Calculated properties

the aqueous cleavage of the Si-O bond of Si(CH3)3-OSi(OH)3 (a cluster model of a silylated oxide or low-k film) by H2O2 (keeping its O-O bond), 3 further explicit waters, etchant at 1 mol/L, associative path / ωB97M-V/SMD//B3LYP-D4 (remark: this method missed its lab check) / ΔG‡ at 25 °C (maximum rise in G from the reactants or any prior minimum) 136.7 kJ/mol / log10 of the reaction rate per bond in 1/s from the Eyring equation at 25 °C with 1 M etchant -11.2 / decimal logarithm of the second-order Eyring rate coefficient per bond in dm³ mol⁻¹ s⁻¹ at 25 °C and infinite dilution -11.2
the aqueous cleavage of the Si-N bond of Si(OH)3-NHSi(CH3)3 (a cluster model of SiCN) by acid hydrolysis with H3O⁺, 3 further explicit waters, etchant at 1 mol/L, associative path / ωB97M-V/C-PCM//B3LYP-D4 (remark: this method missed its lab check; ωB97M-V's Si-N barriers are far below those from measured etch rates) / ΔG‡ at 25 °C (maximum rise in G from the reactants or any prior minimum) 42.4 kJ/mol / log10 of the reaction rate per bond in 1/s from the Eyring equation at 25 °C with 1 M etchant 5.4
aqueous-phase reaction in which peroxyacetic acid oxidizes the Si–H bond of the silicon model cluster Si(SiH<sub>3</sub>)<sub>2</sub>F–H, microsolvated by 3 additional H2O, c(etchant) = 1 mol/L, oxidation in multiple steps / PBE0-D3(BJ)/SMD//B3LYP-D4 (remark: this method missed its lab check) / ΔG‡ at 25 °C (maximum rise in G from the reactants or any prior minimum) 71.3 kJ/mol / log10 of the reaction rate per bond in 1/s from the Eyring equation at 25 °C with 1 M etchant 0.3
aqueous-phase H<sub>2</sub>O<sub>2</sub> oxidation of the Si-Si bond in a SiH<sub>2</sub>(OH)-Si(SiH<sub>3</sub>)<sub>2</sub>GeH<sub>3</sub> cluster representing SiGe, microsolvated by 3 additional H2O, c(etchant) = 1 mol/L, oxidation in multiple steps / PBE0-D3(BJ)/SMD//B3LYP-D4 (remark: this method missed its lab check) / ΔG‡ at 25 °C (maximum rise in G from the reactants or any prior minimum) 72.5 kJ/mol / log10 of the reaction rate per bond in 1/s from the Eyring equation at 25 °C with 1 M etchant 0.1